crystal; space group; case; theory; remark; result
γ′-Co₃Ti; -; (111) plane strained biaxially by -3.6%, remaining dimensions unchanged; r2SCAN; doubtful; "mean nearest-neighbour distance 2.444 angstrom; d_min(Ti–first shell) 2.444 angstrom; maximum first-shell Ti–neighbour separation r_max 2.506 angstrom"
Rh₇Ti; No. 225; (001) plane strained biaxially by +3%, remaining dimensions unchanged; r2SCAN; -; "mean nearest-neighbour distance 2.734 angstrom; d_min(Rh–first shell) 2.734 angstrom; maximum first-shell Rh–neighbour separation r_max 2.774 angstrom"
AuAlSe2; R-3m; on the lattice of AuAlS2; r2SCAN; -; "mean nearest-neighbour distance 2.324 angstrom; average of the 4 shortest interatomic distances from the Se site 2.381 angstrom"
ScAlO3; R-3; on the lattice of GaAlO3; r2SCAN; -; "mean nearest-neighbour distance 1.852 angstrom; average of the 6 shortest interatomic distances from the Sc site 2.056 angstrom"